| formula | space group | case | functional | result |
|---|---|---|---|---|
| orthorhombic PdAl3 | Pnma, No. 62 | - | WC | N(E) within ~0.4 eV of EF 0.265 states/eV per atom |
| tetragonal Ni2AuZn | P4/mmm, No. 123 | - | WC | N(E) within ~0.4 eV of EF 1.045 states/eV per atom; spin polarization near EF -30.10 %; largest single-site spin moment (m_max) 0.258 Bohr magnetons |
| Li3LaNb4O12 | Im-3 | Zr substituting for Nb, 1 in 8 | BEEF-vdW | N(E) within ~0.4 eV of EF 0.191 states/eV per atom |
| Mg2Hf2Pt3 | R-3m | - | GGA-PBEsol | N(E) within ~0.4 eV of EF 0.461 states/eV per atom |
| trigonal Hf3IrAl3Si2 | P31m, No. 157 | substitutional Sb impurity at the Si site (SbSi), 1 in every 6 substituted | vdW-DF3-opt2 | N(E) within ~0.4 eV of EF 0.615 states/eV per atom |
| triclinic Ti5Ni4P4 | P-1, No. 2 | neutral Ti vacancy (VTi) (11-fold site), 26-atom supercell | r²SCAN | N(E) within ~0.4 eV of EF 0.672 states/eV per atom |
| cubic Mg3Ni2Ga | Fd-3m, No. 227 | - | optB88-vdW | N(E) within ~0.4 eV of EF 0.452 states/eV per atom |
| tetragonal Ni2GaSi | P4/mmm, No. 123 | substitutional Pd impurity at the Ni site (PdNi), 1 in every 16 substituted | SOGGA | N(E) within ~0.4 eV of EF 0.274 states/eV per atom |